With PBEsol, we obtain for VWGeSi3 (Amm2) a cell volume per atom of 13.4 A^3/atom.
Calculations on Ba2PbSn3O9 (P4/mmm) (10 GPa) with r²SCAN yield a cell volume per atom of 13.2 A^3/atom.